Calculated properties

According to HSE06, C on Si's site next to N on Si's site in diamond cubic Si (space group Fd-3m) (charge 0, spin 1/2, about C3v symmetry, nucleus: Si with 4 Si at 2.35 to 2.36 Å, 5.54 Å from the atom with the most spin, mean of 3 alike) (remark: sensitive to the k-mesh; rough, as it's sensitive to the k-mesh; the isotropic part lacks core polarization) has a principal ²⁹Si hyperfine value (smallest in size) of -4.96 MHz, a principal ²⁹Si hyperfine value (middle in size) of -5.40 MHz and a principal ²⁹Si hyperfine value (largest in size) of -10.9 MHz.